bare amorphous HfO2, tricarbonyl(trimethylenemethane)ruthenium adsorbed, 1.19 nm² cell; r2SCAN+rVV10 (remark: one patch of a glass that a learned potential made; the adsorbed molecule has a nearly broken bond); adsorption energy of the intact molecule, negative when bound -1.24 eV
bare tungsten(110), reaction HfCp(NMe2)3 → Hf(C5H5)(NMe2)2* + NMe2* (HfCp(NMe2)3 = (cyclopentadienyl)tris(dimethylamido)hafnium) at a full inhibitor layer of butyltrihydroxysilane (bound by Si(nBu)(OH)3 → SiC4H11O3* + ½ H2; 5.4 per nm²), less one molecule per cell,, surface cell area 1.48 nm², p = 10 Pa; transition-state theory on optB88-vdW//r2SCAN+rVV10 (remark: not checked against measurements; from a constrained structure, not a true saddle; the reference layer relaxed to a lower form; with estimated vibrations); log10 of the rate constant from the adsorbed state in s⁻¹ at 250 °C -79.2
bare ruthenium(0001), (cyclopentadienyl)tris(dimethylamido)hafnium adsorbed on a full inhibitor layer of (dimethylamino)trimethylsilane (bound by SiMe3(NMe2) → SiC5H14N* + ½ H2; 1.9 per nm²), cell footprint 1.57 nm²; r2SCAN+rVV10; height of the precursor Hf atom above the topmost heavy atom of the undisturbed layer 2.5 Å
bare copper(111), reaction Ta(NtBu)(NMe2)3 → C10H26N4Ta* + H* (by C-H scission; Ta(NtBu)(NMe2)3 = (tert-butylimido)tris(dimethylamido)tantalum) at a full inhibitor layer of aniline (bound by aniline → C6H6N* + ½ H2; 5.4 per nm²), cell footprint 1.48 nm²; r2SCAN+rVV10 (remark: not checked against measurements; a surface atom is drawn up, over an unknown barrier; from a constrained structure, not a true saddle); TS energy relative to separated reactants 2.68 eV; activation energy E_a referenced to the adsorbed state 3.38 eV; increase in TS energy caused by the inhibitor, relative to the uninhibited surface, each at its best site 3.69 eV
clean TiN(100), reaction C5H9O2* → C5H9O* + O* at a full inhibitor layer of pivalic acid (bound by tBuCOOH → C5H9O2* + ½ H2; 3.9 per nm²), cell footprint 1.78 nm²; transition-state theory on r2SCAN+rVV10 (remark: this method missed its lab check on layers' densities and losses; the products may lie far above their lowest places; with estimated vibrations); decadic logarithm of the reverse reaction rate constant, k in s⁻¹, at 250 °C 11.9
amorphous SiO2 with 4.1 OH per nm², reaction AlHMe2 → AlC2H6* + H* (AlHMe2 = hydridodimethylaluminium) at a full inhibitor layer of (dimethylamino)trimethylsilane (bound by SiMe3(NMe2) + H* → SiC3H9* + C2H7N; 2.8 per nm²), less one molecule per cell,, 1.45 nm² cell, gas at 10 Pa; transition-state theory on HSE06-D3(BJ)//r2SCAN+rVV10 (remark: not checked against measurements; one patch of a glass that a learned potential made; the slab has a lower form; with estimated vibrations); log10 of the rate constant from the adsorbed state in s⁻¹ at 250 °C 4.9